Simulation summary

According to r²SCAN+rVV10, monoclinic Ta₄MoSe₁₀ (Cm, monoclinic) has a principal component of the electric field gradient at the molybdenum site of 7.05 ×10²¹ V/m², an EFG asymmetry parameter η at the Mo site of 0.63, a magnitude of the Mo quadrupole coupling constant of 3.75 MHz and a max. NQR freq. (Mo) of 1.05 MHz. According to HSE06, monoclinic Fe₂TaS₃ (P2₁/m, monoclinic) has a theoretical band gap of 0.00 eV. According to r²SCAN, orthorhombic ordered SrMg₀.₅Zn₁.₅ (Fmmm, orthorhombic) has a minimum Zn–Zn interatomic distance of 2.59 Å, a distance between the nearest magnesium and zinc atoms of 2.79 Å, a distance between the nearest strontium and zinc atoms of 3.36 Å and a distance between the nearest strontium and magnesium atoms of 3.45 Å. At the HSE06 level, orthorhombic Bi₂OSe₂ (Cmc2₁, orthorhombic) shows a theoretical band gap of 1.59 eV. According to r²SCAN, Y6PtAs2Se3 (C2/m) has a theoretical band gap of 0.00 eV. At the r²SCAN level, monoclinic Ag₅TeS₆ (C2/m, monoclinic) shows an interband imaginary permittivity ε″ at 3 eV of 11 and an interband imaginary permittivity ε″ at 5 eV of 6.1. At the r²SCAN level, orthorhombic Ba₂ReO₅ (Pnma, orthorhombic) shows a VB1–VB2 splitting in the spin channel of the VBM of 0.00 eV. At the r²SCAN level, monoclinic TiTa₂C₂ (C2/c, monoclinic) shows a lightness (L*) of 77, an a* of -3, a CIE 1976 b* coordinate of 6 and a metric chroma C*ab of 7.